Crystal; Symmetry; Theory; Remark; Result
TaNbAsP; Imm2; DFT (PBEsol); doubtful; mean Fermi speed 3.236 10⁵ m/s
InAlNSb; P3m1; DFT (PBEsol); doubtful; mean Fermi speed 4.000 10⁵ m/s
cobalt monoselenide; P6₃/mmc; DFT (PBEsol); doubtful; mean Fermi speed 3.239 10⁵ m/s
Ge3C; R3m; DFT (PBE); doubtful; mean Fermi speed 4.476 10⁵ m/s
L11 NiCu; R3̄m; vdW-DF-C09; -; mean Fermi speed 3.485 10⁵ m/s
AuCu3-type ScIn3; Pm-3m; PW91; doubtful; mean Fermi speed 5.794 10⁵ m/s
LiBeIrCu; F4̄3m; DFT (PBE); -; mean Fermi speed 8.629 10⁵ m/s
NiCoO₂; R3̄m; DFT (r2SCAN); -; mean Fermi speed 4.144 10⁵ m/s
AgInSn; Amm2; PBE+D3; -; mean Fermi speed 11.08 10⁵ m/s
Ag₃Pd; Pm3̄m; RPBE; -; mean Fermi speed 9.353 10⁵ m/s
titanium monosilicide; Cmmm; DFT (PBEsol); doubtful; mean Fermi speed 4.550 10⁵ m/s
Nb₂CN; P3m1; vdW-DF-C09; doubtful; mean Fermi speed 3.253 10⁵ m/s
L12-ordered Au₃Cu; -; DFT (PBEsol); -; mean Fermi speed 8.215 10⁵ m/s
PtCoOSe; R3m; DFT (PBEsol); -; mean Fermi speed 3.299 10⁵ m/s
IrPt3; P4/mmm; DFT (PBE); doubtful; mean Fermi speed 3.181 10⁵ m/s
L12 PdPt₃; -; DFT-LDA; doubtful; mean Fermi speed 2.789 10⁵ m/s
palladium monoselenide; P6₃/mmc; DFT (PBEsol); doubtful; mean Fermi speed 4.697 10⁵ m/s
NiCu₂; Immm; DFT (r2SCAN); -; mean Fermi speed 5.128 10⁵ m/s
full-Heusler FeCo₂Ge; -; DFT (PBE); -; "mean Fermi speed 2.753 10⁵ m/s; largest local spin magnetic moment μ_spin 2.758 μB"
Heusler Co₂MnSi; -; DFT-LDA; doubtful; mean Fermi speed 3.961 10⁵ m/s
AlCu; R-3m; rev-vdW-DF2; doubtful; mean Fermi speed 7.675 10⁵ m/s
RhCo₂; Immm; DFT (PBEsol); -; "mean Fermi speed 3.014 10⁵ m/s; largest local spin magnetic moment μ_spin 1.861 μB"
PtNiCu₂; C2/m; DFT (PBEsol); doubtful; mean Fermi speed 4.213 10⁵ m/s
hcp elemental magnesium; P6₃/mmc; rSCAN; doubtful; mean Fermi speed 9.226 10⁵ m/s